First-principles data

m-HfO2(-111), initially bare, θ(HCl) = 1.5 nm⁻², 1.31 nm² slab cell / r2SCAN+rVV10 (remark: from a provisional projection) / mean H-O ICOHP for added hydrogen bonded to 1 O: -9.23 eV / mean ICOBI per H–O bond, added H with 1 O neighbours: 0.79
HF/hydroxylated In2O3(111) (bixbyite, 4.5 HF per nm² adsorbed on a surface with 3.4 bridging OH per nm²), 1.78 nm² slab cell / r2SCAN+rVV10 (remark: a rebuilt layer, which a real surface needn't reach; from a provisional projection) / mean H-O ICOHP for added hydrogen bonded to 1 O: -9.16 eV / mean ICOBI per H–O bond, added H with 1 O neighbours: 0.75
(0001)-oriented α-quartz SiO2 taken from a bare surface of siloxane bridges to a loading of 0.7 adsorbed HBr per nm², 1.44 nm² slab cell / r2SCAN+rVV10 (remark: a rebuilt layer, which a real surface needn't reach; from a provisional projection) / mean H-O ICOHP for added hydrogen bonded to 1 O: -9.63 eV / mean ICOBI per H–O bond, added H with 1 O neighbours: 0.72
reconstruction of the clean β-phase Ga2O3 (010) face, after HBr adsorption (7.3 molecules nm⁻²), 1.37 nm² slab cell / r2SCAN+rVV10 (remark: a rebuilt layer, which a real surface needn't reach; from a provisional projection) / mean H-O ICOHP for added hydrogen bonded to 1 O: -8.95 eV / mean ICOBI per H–O bond, added H with 1 O neighbours: 0.74
initially clean MgO(100) with 5.7 adsorbed HCl molecules per nm², 1.41 nm² slab cell / r2SCAN+rVV10 (remark: a rebuilt layer, which a real surface needn't reach; from a provisional projection) / mean H-O ICOHP for added hydrogen bonded to 1 O: -9.46 eV / mean ICOBI per H–O bond, added H with 1 O neighbours: 0.76
HF-exposed fluorinated α-Al2O3(0001) (starting surface 15.3 bridging F/nm², HF uptake 5.8 per nm²), 1.37 nm² slab cell / r2SCAN+rVV10 (remark: a rebuilt layer, which a real surface needn't reach; from a provisional projection) / mean H-O ICOHP for added hydrogen bonded to 1 O: -9.20 eV / mean ICOBI per H–O bond, added H with 1 O neighbours: 0.72
m-ZrO2(-111), initially bare, θ(HBr) = 3.0 nm⁻², 1.33 nm² slab cell / r2SCAN+rVV10 (remark: a rebuilt layer, which a real surface needn't reach; from a provisional projection) / mean H-O ICOHP for added hydrogen bonded to 1 O: -9.07 eV / mean ICOBI per H–O bond, added H with 1 O neighbours: 0.76